Computed values

hexagonal GaN, pair made of Zn at the Ga position and Mn at the Ga position, charge -1, spin 2, about Cs symmetry, nucleus: Ga with 4 N at 1.91 to 1.96 Å, 3.17 Å from the atom with the most spin, mean of 2 alike; HSE06; C$_{Q}$(⁶⁹Ga): -7.85 MHz; quadrupolar asymmetry parameter η$_{Q}$: 0.43; Voronoi atomic spin population ρ: 0.013 electrons; l = 0 projected spin population in the atom's PAW sphere: 0.005 electrons; p-projected spin magnetization within the atom's PAW sphere: 0.010 electrons